Simulation summary

When a vacant O site with 2 N occupying 2 adjacent O sites, near the amorphous HfO2/amorphous In2O3 interface (1.3 Å into the amorphous In2O3 from interface 1) is calculated with TASK (remark: one site in one model; a metastable level in HSE06; the glass itself may hold the carrier; the same calculation in HSE06 missed its lab check), the trap energy E_T − E_V for the +1/0 transition, with respect to the a-In2O3 valence band is 0.81 eV.